Hf_Ta in 2H-tantalum(IV) selenide [P63/mmc] (site fraction 1/8) was studied in HISS (remark: doubtful: the cells may differ in a second way, such as a distortion that only some of them made, so their differences needn't come from the stated change), where its density of states N(E) averaged over approximately EF ± 0.4 eV equals 0.341 states/eV per atom.

Within r2SCAN, Ta2MoN3 [P-6m2] is found to have a formation enthalpy of -0.99 eV per atom.

Pt substituting for Sc (site 1 of 2) in Sc2S3 [Fddd] (1 in 16) was studied in r2SCAN+D3(BJ), where its energy of substitution equals 5.85 eV.

Within r2SCAN+SOC, the (010) surface of BaScAuSe3 [P21/m] (6.1 Å film) (remark: doubtful: it includes the strain energy of another functional's geometry) is found to have a γ_surf of 0.60 J/m2.

Sc_Mg in Rb2NaMgF6 [Fm-3m] (site fraction 1/4) was studied in SCAN (remark: doubtful: it includes the strain energy of another functional's geometry), where its energy of substitution equals -6.43 eV.

Within AK13, Sn_Ir in Ca4IrO6 [R-3c] (site fraction 1/4) is found to have a total spin moment ms of the cell of 3 μ_B and a largest atomic spin magnetic moment of 0.718 μ_B.

Within vdW-DF-C09, Sc4InC2S [P-6m2] is found to have a density of states N(E) averaged over approximately EF ± 0.4 eV of 0.358 states/eV per atom.

Within vdW-DF-C09, a free-standing 2D crystal of Mo2SeTe3 [C2/m] (thickness of 2 layers) is found to have an ionisation energy of 5.21 eV.

V_La× in LaTa2Ir2 [I4/mmm] (25 atoms/cell) was studied in PBEsol, where its density of states N(E) averaged over approximately EF ± 0.4 eV equals 0.617 states/eV per atom.

Within HSE06, the Fr5HF4(110) surface [I4/m] (film thickness 13.7 Å) is found to have a slab thickness d between the centres of the outermost atoms of 12.71 Å and a minimum interatomic distance of 2.840 Å.

Within r2SCAN, Ta2Ni3Zn [P63/mmc] is found to have a mean atomic volume of 13.0 Å³/atom.

the Sc4Pt2AuAg(11-20) surface [R-3m] (film thickness 7.0 Å) was studied in LDA, where its density of states N(E) averaged over approximately EF ± 0.2 eV equals 0.709 states/eV per atom.

Within TM, a slab model of the (001) surface of MoIr2 (~11 Å thick ({0001} of the parent hexagonal lattice), outermost Ir replaced by Rh) is found to have a density of states N(E) averaged over approximately EF ± 0.2 eV of 0.981 states/eV per atom.

Within PBEsol, V_Ga× in CuGa4AlO8 [F-43m] (28 atoms/cell) (remark: doubtful: a missing or small moment may come from starting with too little spin, or none) is found to have a density of states N(E) averaged over approximately EF ± 0.4 eV of 0.440 states/eV per atom.

A slab model of the (100) surface of RbIn4I5 (approximately 11 Å thick, {310} in cubic notation, with thallium replacing the outermost indium) was studied in HSE06, where its computed band-gap energy equals 2.51 eV.

Within HSE06, HfZr2Cr2N5 [C2/m] is found to have a density of states N(E) averaged over approximately EF ± 0.4 eV of 0.217 states/eV per atom, a spin polarization near the Fermi level of 3.59 % and a largest atomic spin magnetic moment of 2.794 μ_B.